Relaxed structures from a DFT study of ZnEt2 adsorbed on fluorinated bixbyite Y2O3(111), with 9.3 F per nm²

They can include metastable forms and reference structures, such as a clean host or a free molecule. Learned potentials proposed many of the starting structures, and made any amorphous part.

A slab (C4F18H10O63Y48Zn), relaxed in r2SCAN+rVV10 with the first 40 atoms held:
144
Lattice="14.9658 0 0 -7.4829 12.9608 0 0 0 32" pbc="T T F"
O -0.028 6.558 5
O -1.793 9.699 5
O 1.81 9.658 5.001
O 3.585 6.307 5.317
O -3.818 6.697 5.316
O 0.222 12.912 5.317
O 9.199 3.11 5.449
O 7.665 6.412 5.45
O 10.955 0.029 5.457
O 5.573 3.434 5.451
O 2.027 3.454 5.459
O 9.457 9.473 5.458
Y 7.277 2.026 5.811
Y 9.565 5.29 5.811
Y 5.596 5.64 5.811
Y -0.003 8.639 5.75
Y -1.866 5.791 5.893
Y 3.393 8.45 5.894
Y -1.538 11.675 5.894
Y 11.103 2.109 6.04
Y 3.754 2.286 6.041
Y 1.62 5.535 6.039
Y 7.582 8.562 6.041
Y -3.504 8.785 6.039
Y 1.873 11.597 6.039
Y 0.318 2.337 6.259
Y -5.621 11.512 6.259
Y 5.294 12.068 6.259
O 1.976 0.774 6.368
O 13.301 1.325 6.368
O 7.161 10.857 6.368
O 5.379 0.816 6.641
O 11.563 4.25 6.64
O 5.496 7.889 6.642
O -0.355 4.382 6.806
O 3.86 10.463 6.805
O -3.515 11.072 6.805
O -1.696 7.598 7.076
O 1.743 7.694 7.076
O -0.058 10.624 7.076
O 7.545 2.288 7.985
O 5.672 5.309 7.973
O 9.227 5.398 7.98
O 11.058 1.893 8.204
O 3.572 2.447 8.215
O 7.795 8.62 8.211
O 2.052 12.115 8.334
O 0.317 2.215 8.426
O 1.98 5.156 8.351
O -4.037 8.646 8.351
O -5.743 11.553 8.419
O 5.406 12.135 8.421
Y 11.037 4.181 8.828
Y 5.817 7.449 8.82
Y 7.2 10.74 8.85
Y 2.062 0.865 8.852
Y 5.587 1.32 8.912
Y 13.176 1.355 8.855
Y 0.015 4.368 9.015
Y -3.711 10.757 8.996
Y 3.691 10.79 8.995
Y 9.124 1.185 9.11
Y 3.934 4.464 9.136
Y 9.362 7.3 9.131
Y 7.481 4.315 9.153
Y 1.854 7.305 9.196
Y -2.102 7.698 9.196
Y 0.239 10.916 9.186
O -3.518 12.896 9.61
F -0.004 0.004 9.691
O 7.261 0.032 9.735
O -1.972 3.47 9.686
O -0.194 6.55 9.694
O 1.925 9.542 9.7
O 5.455 9.509 9.667
O -1.729 9.843 9.692
O 11.287 6.225 9.838
O 3.914 6.669 9.83
O 5.675 3.295 9.902
O 9.342 3.31 9.95
O 7.42 6.417 9.961
O 12.931 0.998 11.152
O 1.905 1.2 11.166
O 7.589 10.703 11.163
O 0.187 4.242 11.317
O -3.928 10.686 11.314
O 3.769 11.028 11.299
O 9.446 0.936 11.363
O 3.55 4.266 11.396
O 9.383 7.719 11.377
O 5.582 1.134 11.526
O 1.82 7.485 11.492
O -1.956 7.656 11.513
O 0.101 10.84 11.5
F 5.663 7.572 11.625
O 7.474 4.284 11.685
F 11.197 4.281 11.667
Y 3.74 0.02 11.811
Y 5.621 9.826 11.823
Y 0.015 0.09 11.895
Y -1.749 3.154 11.884
Y -0.061 6.469 11.941
Y -1.842 9.794 11.938
Y 7.414 0.019 11.962
Y 5.527 3.235 12.044
Y 3.641 6.421 12.017
Y -3.741 6.565 12.027
Y 1.912 9.703 11.95
Y 9.288 3.134 12.084
Y 7.553 6.426 12.091
Y 11.231 0.013 12.284
Y 9.314 9.759 12.252
Y 1.783 3.158 12.407
F -1.837 5.311 12.929
F 3.816 8.731 12.906
O -0.115 2.015 12.98
F -0.006 8.657 13.027
F -1.991 11.84 12.976
F 5.779 11.84 12.991
F -5.712 11.992 13.027
F 3.68 2.049 13.13
F 11.238 2.176 13.066
F 5.489 5.467 13.07
F 9.428 5.512 13.094
F 7.426 8.7 13.116
F 7.623 2.003 13.163
F 1.816 5.436 13.164
F -3.836 8.662 13.226
F 2.022 11.811 13.233
H 12.758 0.579 14.598
H 2.614 3.499 14.689
Zn -0.057 2.673 14.93
H 12.424 3.133 15.059
C 1.781 3.313 15.381
C 12.556 1.039 15.572
C 13.087 2.474 15.636
H 1.322 5.424 15.702
H 11.478 0.97 15.763
H 2.165 2.473 15.979
H 13.053 0.394 16.301
C 1.648 4.554 16.276
H 13.028 2.841 16.665
H 2.592 4.821 16.763
H 0.911 4.396 17.067

A slab (C4F18H10O63Y48Zn), relaxed in r2SCAN+rVV10 with the first 40 atoms held:
144
Lattice="14.9658 0 0 -7.4829 12.9608 0 0 0 32" pbc="T T F"
O -0.028 6.558 5
O -1.793 9.699 5
O 1.81 9.658 5.001
O 3.585 6.307 5.317
O -3.818 6.697 5.316
O 0.222 12.912 5.317
O 9.199 3.11 5.449
O 7.665 6.412 5.45
O 10.955 0.029 5.457
O 5.573 3.434 5.451
O 2.027 3.454 5.459
O 9.457 9.473 5.458
Y 7.277 2.026 5.811
Y 9.565 5.29 5.811
Y 5.596 5.64 5.811
Y -0.003 8.639 5.75
Y -1.866 5.791 5.893
Y 3.393 8.45 5.894
Y -1.538 11.675 5.894
Y 11.103 2.109 6.04
Y 3.754 2.286 6.041
Y 1.62 5.535 6.039
Y 7.582 8.562 6.041
Y -3.504 8.785 6.039
Y 1.873 11.597 6.039
Y 0.318 2.337 6.259
Y -5.621 11.512 6.259
Y 5.294 12.068 6.259
O 1.976 0.774 6.368
O 13.301 1.325 6.368
O 7.161 10.857 6.368
O 5.379 0.816 6.641
O 11.563 4.25 6.64
O 5.496 7.889 6.642
O -0.355 4.382 6.806
O 3.86 10.463 6.805
O -3.515 11.072 6.805
O -1.696 7.598 7.076
O 1.743 7.694 7.076
O -0.058 10.624 7.076
O 7.545 2.288 7.985
O 5.673 5.309 7.973
O 9.227 5.398 7.981
O 11.059 1.893 8.204
O 3.572 2.447 8.216
O 7.795 8.62 8.211
O 2.052 12.115 8.334
O 0.317 2.214 8.426
O 1.98 5.156 8.351
O -4.037 8.646 8.351
O -5.743 11.553 8.419
O 5.407 12.135 8.421
Y 11.037 4.181 8.828
Y 5.818 7.449 8.82
Y 2.062 0.865 8.852
Y 5.588 1.32 8.912
Y 13.177 1.355 8.855
Y 7.2 10.739 8.85
Y 0.015 4.368 9.015
Y -3.711 10.757 8.996
Y 3.692 10.79 8.995
Y 9.125 1.185 9.11
Y 3.934 4.464 9.136
Y 9.362 7.299 9.131
Y 7.482 4.315 9.153
Y 1.855 7.305 9.196
Y -2.102 7.697 9.196
Y 0.239 10.916 9.185
O -3.517 12.896 9.609
O 7.262 0.032 9.734
F 14.962 0.004 9.692
O -1.971 3.47 9.687
O -0.193 6.55 9.695
O 1.925 9.542 9.7
O 5.455 9.509 9.667
O -1.728 9.842 9.691
O 11.287 6.225 9.838
O 3.915 6.669 9.83
O 5.676 3.295 9.902
O 9.343 3.31 9.95
O 7.42 6.416 9.961
O 12.932 0.999 11.153
O 1.906 1.199 11.165
O 7.589 10.703 11.163
O 0.187 4.242 11.317
O -3.928 10.686 11.314
O 3.77 11.028 11.299
O 9.447 0.936 11.362
O 3.551 4.266 11.396
O 9.384 7.719 11.377
O 5.583 1.134 11.523
O 1.821 7.485 11.492
O -1.956 7.656 11.513
O 0.101 10.84 11.5
F 5.663 7.573 11.625
O 7.476 4.284 11.685
F 11.198 4.279 11.669
Y 3.741 0.02 11.81
Y 5.622 9.826 11.823
Y 0.016 0.09 11.896
Y -1.747 3.154 11.884
Y -0.061 6.47 11.941
Y 1.912 9.702 11.95
Y -1.842 9.794 11.938
Y 7.414 0.018 11.962
Y 5.528 3.234 12.044
Y 3.642 6.421 12.017
Y -3.741 6.565 12.028
Y 9.288 3.134 12.084
Y 7.553 6.426 12.091
Y 11.232 0.013 12.283
Y 9.315 9.758 12.252
Y 1.786 3.159 12.404
F -1.837 5.311 12.93
F 3.816 8.732 12.906
O -0.114 2.016 12.98
F -0.005 8.658 13.027
F -1.991 11.84 12.975
F 5.778 11.84 12.991
F -5.712 11.992 13.028
F 3.683 2.047 13.128
F 11.239 2.174 13.07
F 5.49 5.467 13.07
F 9.429 5.512 13.095
F 7.426 8.701 13.116
F 7.624 2.002 13.163
F 1.817 5.436 13.163
F -3.835 8.661 13.226
F 2.023 11.812 13.233
H 12.781 0.581 14.595
H 2.629 3.501 14.674
Zn -0.041 2.674 14.927
H 12.437 3.128 15.099
C 1.801 3.309 15.37
C 12.586 1.027 15.577
C 13.112 2.464 15.654
H 1.338 5.415 15.712
H 11.509 0.951 15.775
H 2.187 2.463 15.958
H 13.09 0.375 16.294
C 1.675 4.543 16.277
H 13.068 2.816 16.689
H 2.626 4.81 16.751
H 0.95 4.377 17.077

A slab (C4F18H10O63Y48Zn), relaxed in r2SCAN+rVV10 with the first 40 atoms held:
144
Lattice="14.9658 0 0 -7.4829 12.9608 0 0 0 32" pbc="T T F"
O -0.028 6.558 5
O -1.793 9.699 5
O 1.81 9.658 5.001
O 3.585 6.307 5.317
O -3.818 6.697 5.316
O 0.222 12.912 5.317
O 9.199 3.11 5.449
O 7.665 6.412 5.45
O 10.955 0.029 5.457
O 5.573 3.434 5.451
O 2.027 3.454 5.459
O 9.457 9.473 5.458
Y 7.277 2.026 5.811
Y 9.565 5.29 5.811
Y 5.596 5.64 5.811
Y -0.003 8.639 5.75
Y -1.866 5.791 5.893
Y 3.393 8.45 5.894
Y -1.538 11.675 5.894
Y 11.103 2.109 6.04
Y 3.754 2.286 6.041
Y 1.62 5.535 6.039
Y 7.582 8.562 6.041
Y -3.504 8.785 6.039
Y 1.873 11.597 6.039
Y 0.318 2.337 6.259
Y -5.621 11.512 6.259
Y 5.294 12.068 6.259
O 1.976 0.774 6.368
O 13.301 1.325 6.368
O 7.161 10.857 6.368
O 5.379 0.816 6.641
O 11.563 4.25 6.64
O 5.496 7.889 6.642
O -0.355 4.382 6.806
O 3.86 10.463 6.805
O -3.515 11.072 6.805
O -1.696 7.598 7.076
O 1.743 7.694 7.076
O -0.058 10.624 7.076
O 7.546 2.288 7.986
O 5.673 5.308 7.973
O 9.227 5.397 7.981
O 11.059 1.893 8.204
O 3.572 2.446 8.216
O 7.795 8.62 8.211
O 1.981 5.156 8.349
O 2.052 12.116 8.334
O 0.317 2.214 8.426
O -4.038 8.646 8.351
O -5.744 11.554 8.42
O 5.406 12.134 8.422
Y 11.038 4.181 8.829
Y 5.818 7.448 8.82
Y 2.061 0.865 8.854
Y 5.588 1.32 8.913
Y 13.177 1.355 8.855
Y 7.199 10.739 8.85
Y 0.016 4.369 9.013
Y -3.712 10.757 8.996
Y 3.69 10.789 8.994
Y 9.126 1.186 9.112
Y 3.934 4.464 9.135
Y 9.362 7.299 9.131
Y 7.483 4.315 9.154
Y 1.854 7.305 9.196
Y -2.102 7.698 9.196
Y 0.238 10.917 9.186
O -3.518 12.896 9.61
O 7.264 0.034 9.737
F 14.961 0.003 9.695
O -1.969 3.471 9.683
O -0.194 6.551 9.694
O 1.922 9.541 9.698
O 5.454 9.508 9.666
O -1.729 9.843 9.691
O 11.288 6.224 9.838
O 3.914 6.67 9.829
O 5.676 3.296 9.903
O 9.344 3.311 9.952
O 7.421 6.416 9.962
O 12.93 1.001 11.152
O 1.903 1.2 11.169
O 7.589 10.7 11.165
O 0.19 4.246 11.312
O -3.928 10.684 11.313
O 3.761 11.025 11.295
O 9.452 0.941 11.367
O 3.547 4.268 11.395
O 9.384 7.718 11.378
O 5.584 1.134 11.525
O 1.82 7.483 11.493
O -1.956 7.656 11.513
O 0.1 10.841 11.5
F 5.662 7.569 11.624
O 7.478 4.282 11.688
F 11.202 4.274 11.668
Y 3.74 0.02 11.81
Y 5.618 9.821 11.82
Y 0.005 0.081 11.898
Y -1.735 3.157 11.881
Y -0.062 6.47 11.941
Y 1.91 9.702 11.949
Y -1.843 9.795 11.938
Y 7.416 0.019 11.964
Y 5.527 3.235 12.045
Y 3.641 6.42 12.017
Y -3.741 6.564 12.026
Y 9.291 3.134 12.087
Y 7.554 6.426 12.092
Y 11.235 0.007 12.285
Y 9.315 9.758 12.255
Y 1.783 3.156 12.404
F -1.84 5.311 12.93
F 3.815 8.73 12.905
O -0.118 2.02 12.976
F -0.006 8.658 13.026
F -1.992 11.841 12.976
F 5.759 11.834 12.964
F -5.702 11.999 13.022
F 3.686 2.061 13.123
F 11.256 2.179 13.099
F 5.489 5.465 13.07
F 9.432 5.511 13.095
F 7.425 8.696 13.114
F 7.627 2.002 13.166
F 1.809 5.433 13.173
F -3.834 8.66 13.227
F 2.022 11.811 13.233
H 12.569 0.892 14.6
H 2.409 3.767 14.698
Zn 0.469 1.762 14.936
H 7.169 12.317 15.048
C 1.881 3.098 15.392
C 14.388 0.25 15.628
C 12.873 0.47 15.565
H 3.548 1.715 15.67
H 4.814 12.512 15.731
H 1.32 3.814 16.009
H 12.541 1.196 16.31
C 2.943 2.405 16.261
H 14.681 0.015 16.655
H 3.628 3.119 16.731
H 2.482 1.824 17.063

A slab (C4F18H10O63Y48Zn), relaxed in r2SCAN+rVV10 with the first 40 atoms held:
144
Lattice="14.9658 0 0 -7.4829 12.9608 0 0 0 32" pbc="T T F"
O -0.028 6.558 5
O -1.793 9.699 5
O 1.81 9.658 5.001
O 3.585 6.307 5.317
O -3.818 6.697 5.316
O 0.222 12.912 5.317
O 9.199 3.11 5.449
O 7.665 6.412 5.45
O 10.955 0.029 5.457
O 5.573 3.434 5.451
O 2.027 3.454 5.459
O 9.457 9.473 5.458
Y 7.277 2.026 5.811
Y 9.565 5.29 5.811
Y 5.596 5.64 5.811
Y -0.003 8.639 5.75
Y -1.866 5.791 5.893
Y 3.393 8.45 5.894
Y -1.538 11.675 5.894
Y 11.103 2.109 6.04
Y 3.754 2.286 6.041
Y 1.62 5.535 6.039
Y 7.582 8.562 6.041
Y -3.504 8.785 6.039
Y 1.873 11.597 6.039
Y 0.318 2.337 6.259
Y -5.621 11.512 6.259
Y 5.294 12.068 6.259
O 1.976 0.774 6.368
O 13.301 1.325 6.368
O 7.161 10.857 6.368
O 5.379 0.816 6.641
O 11.563 4.25 6.64
O 5.496 7.889 6.642
O -0.355 4.382 6.806
O 3.86 10.463 6.805
O -3.515 11.072 6.805
O -1.696 7.598 7.076
O 1.743 7.694 7.076
O -0.058 10.624 7.076
O 7.547 2.287 7.982
O 5.684 5.31 7.969
O 9.229 5.394 7.981
O 11.062 1.89 8.208
O 3.572 2.445 8.213
O 7.796 8.623 8.213
O 1.978 5.153 8.35
O -4.039 8.644 8.348
O 2.05 12.113 8.338
O 0.315 2.215 8.43
O -5.746 11.557 8.421
O 5.407 12.135 8.428
Y 11.041 4.175 8.832
Y 5.823 7.451 8.82
Y 2.059 0.861 8.85
Y 5.585 1.32 8.905
Y 13.181 1.355 8.877
Y 7.2 10.745 8.864
Y 0.003 4.375 9.008
Y -3.711 10.755 8.994
Y 3.689 10.781 8.992
Y 9.122 1.185 9.109
Y 3.943 4.467 9.116
Y 9.362 7.297 9.13
Y 7.488 4.313 9.156
Y 1.855 7.301 9.196
Y -2.107 7.701 9.194
Y 0.237 10.917 9.187
O -3.515 12.894 9.61
F -0.004 0.004 9.727
O 7.251 0.036 9.74
O -1.971 3.472 9.704
O -0.197 6.559 9.69
O 1.916 9.532 9.7
O 5.459 9.509 9.671
O -1.728 9.847 9.682
O 11.287 6.216 9.842
O 3.917 6.674 9.82
O 5.682 3.29 9.897
O 9.347 3.309 9.956
O 7.422 6.413 9.962
O 12.944 1.017 11.181
O 1.917 1.206 11.151
O 7.583 10.704 11.187
O 0.188 4.269 11.304
O -3.923 10.675 11.303
O 3.753 11.011 11.283
O 9.436 0.936 11.355
O 3.562 4.268 11.353
O 9.382 7.721 11.371
O 1.823 7.462 11.506
O -1.961 7.67 11.499
O 0.1 10.841 11.499
O 5.565 1.141 11.557
F 5.663 7.568 11.625
O 7.48 4.279 11.692
F 11.197 4.252 11.708
Y 3.735 0.009 11.809
Y 5.614 9.823 11.828
Y 0.016 0.095 11.948
Y -1.724 3.169 11.923
Y -0.076 6.486 11.934
Y 1.909 9.696 11.949
Y -1.847 9.798 11.932
Y 7.406 0.019 11.966
Y 5.526 3.244 12.043
Y 3.651 6.413 12.013
Y -3.742 6.563 12.026
Y 9.289 3.123 12.096
Y 7.558 6.427 12.093
Y 11.22 0.001 12.256
Y 1.795 3.16 12.307
Y 9.318 9.753 12.256
F -1.855 5.359 12.87
F 3.813 8.726 12.903
O -0.061 2.048 12.981
F -0.008 8.654 13.019
F -1.996 11.837 12.975
F 5.712 11.85 12.968
F -5.643 11.998 12.982
F 11.229 2.11 13.129
F 5.488 5.459 13.068
F 9.428 5.523 13.095
F 7.431 8.687 13.116
F 7.629 1.994 13.172
F 3.636 2.13 13.183
F 1.898 5.347 13.205
F -3.834 8.657 13.224
F 2.022 11.805 13.226
H 12.586 3.74 14.66
H 0.059 4.644 14.709
H 7.61 12.2 14.655
Zn -0.796 1.689 14.944
C -1.63 3.417 15.394
C 7.243 12.835 15.469
C -0.588 4.524 15.585
H 5.288 11.865 15.622
H -1.036 5.506 15.779
H 0.639 0.013 16.113
C 6.163 12.072 16.246
H 12.762 3.293 16.319
H 0.077 4.307 16.426
H 6.515 11.107 16.626
H 5.808 12.645 17.106

A slab (C4F18H10O63Y48Zn), relaxed in r2SCAN+rVV10 with the first 40 atoms held:
144
Lattice="14.9658 0 0 -7.4829 12.9608 0 0 0 32" pbc="T T F"
O -0.028 6.558 5
O -1.793 9.699 5
O 1.81 9.658 5.001
O 3.585 6.307 5.317
O -3.818 6.697 5.316
O 0.222 12.912 5.317
O 9.199 3.11 5.449
O 7.665 6.412 5.45
O 10.955 0.029 5.457
O 5.573 3.434 5.451
O 2.027 3.454 5.459
O 9.457 9.473 5.458
Y 7.277 2.026 5.811
Y 9.565 5.29 5.811
Y 5.596 5.64 5.811
Y -0.003 8.639 5.75
Y -1.866 5.791 5.893
Y 3.393 8.45 5.894
Y -1.538 11.675 5.894
Y 11.103 2.109 6.04
Y 3.754 2.286 6.041
Y 1.62 5.535 6.039
Y 7.582 8.562 6.041
Y -3.504 8.785 6.039
Y 1.873 11.597 6.039
Y 0.318 2.337 6.259
Y -5.621 11.512 6.259
Y 5.294 12.068 6.259
O 1.976 0.774 6.368
O 13.301 1.325 6.368
O 7.161 10.857 6.368
O 5.379 0.816 6.641
O 11.563 4.25 6.64
O 5.496 7.889 6.642
O -0.355 4.382 6.806
O 3.86 10.463 6.805
O -3.515 11.072 6.805
O -1.696 7.598 7.076
O 1.743 7.694 7.076
O -0.058 10.624 7.076
O 7.548 2.289 7.984
O 5.687 5.312 7.974
O 9.231 5.407 7.987
O 11.055 1.892 8.203
O 3.576 2.445 8.211
O 7.799 8.619 8.216
O 1.982 5.157 8.343
O 2.049 12.115 8.34
O 0.32 2.216 8.425
O -4.038 8.641 8.355
O -5.744 11.553 8.42
O 5.407 12.132 8.422
Y 2.064 0.862 8.844
Y 11.039 4.176 8.83
Y 5.824 7.45 8.823
Y 5.586 1.32 8.902
Y 13.177 1.356 8.856
Y 7.201 10.742 8.861
Y 0.007 4.377 9.002
Y -3.717 10.753 9.001
Y 3.692 10.786 8.994
Y 9.123 1.188 9.114
Y 3.94 4.468 9.12
Y 7.486 4.315 9.159
Y 1.856 7.304 9.195
Y 9.366 7.302 9.154
Y -2.105 7.696 9.197
Y 0.239 10.921 9.188
O -3.506 12.889 9.609
O 7.253 0.04 9.745
F 14.962 0.004 9.703
O -1.969 3.472 9.68
O -0.194 6.565 9.685
O 1.921 9.537 9.705
O 5.456 9.509 9.668
O -1.73 9.842 9.69
O 3.914 6.673 9.819
O 5.678 3.288 9.898
O 11.287 6.214 9.854
O 9.344 3.313 9.959
O 7.431 6.42 9.974
O 12.91 0.999 11.138
O 1.933 1.211 11.124
O 7.588 10.684 11.18
O 0.198 4.281 11.276
O -3.94 10.682 11.324
O 3.766 11.017 11.295
O 9.442 0.941 11.365
O 3.56 4.275 11.361
O 9.408 7.724 11.432
O 1.823 7.465 11.51
O -1.955 7.648 11.514
O 0.106 10.846 11.498
O 5.565 1.141 11.57
F 5.648 7.56 11.608
F 11.199 4.249 11.699
O 7.467 4.273 11.693
Y 3.728 0.016 11.808
Y 5.618 9.821 11.826
Y 0.003 0.132 11.915
Y -1.712 3.145 11.895
Y -0.065 6.466 11.933
Y -1.837 9.796 11.928
Y 7.409 0.023 11.971
Y 5.511 3.245 12.043
Y 3.644 6.408 12.012
Y -3.724 6.529 12.035
Y 1.913 9.7 11.951
Y 9.285 3.13 12.098
Y 7.549 6.425 12.1
Y 11.229 0.011 12.259
Y 1.761 3.142 12.313
Y 9.294 9.783 12.295
O -0.081 2.051 12.899
F -1.822 5.289 12.901
F 3.816 8.729 12.912
F -0.003 8.669 13.022
F -1.99 11.828 12.981
F 5.757 11.871 13.01
F -5.709 12.05 12.981
F 11.264 2.131 13.142
F 5.486 5.466 13.081
F 9.411 5.487 13.089
F 7.379 8.666 13.097
F 7.645 1.988 13.189
F 3.623 2.122 13.183
F 1.846 5.345 13.214
F -3.723 8.708 13.235
F 2.028 11.804 13.234
H -1.633 7.503 14.666
H 8.681 10.15 14.715
H 11.308 5.87 14.764
H -3.845 11.157 14.771
Zn -4.534 8.224 15.285
C -3.454 6.629 15.531
C -5.518 9.903 15.465
H -1.335 6.065 15.638
C -1.956 6.963 15.562
C -4.526 11.066 15.623
H -5.029 12.03 15.733
H -1.707 7.603 16.412
H 8.84 9.812 16.372
H 11.222 6.135 16.464
H -3.896 10.922 16.504
